First-principles data

| formula | case | theory | remark | result |
|---|---|---|---|---|
| clean Co(0001) | surface Co atom (bonded to H and 9 Co; level with the adsorbate-free surface's top heavy atom; one of 3 alike) beside reacted HCl (split into Cl (on Co) and H (on Co)), at a coverage of 1.19/nm² | r2SCAN ΔSCF on r2SCAN+rVV10 geometries | other products may be lower; about the mean of a spin-split line | binding energy offset of the cobalt 2p3/2 photoemission peak from the substrate's own peak -0.08 eV; Co 2p3/2 BE shift from the substrate line (initial-state part only) -0.11 eV; relaxation contribution to the Co 2p3/2 chemical shift with respect to the substrate peak 0.03 eV |
| adsorbate-free CoSi2(111) cut to expose an intact Si-Co-Si sandwich layer | surface Co atom (bonded to 7 Si, and to S of the adsorbate; 0.6 Å below the adsorbate-free surface's top heavy atom) beside intact adsorbed SO2, at a coverage of 0.91/nm² | RPBE ΔSCF on r2SCAN+rVV10 geometries | its lab check passed, but had no case like this | binding energy offset of the cobalt 2p3/2 photoemission peak from the substrate's own peak 0.14 eV |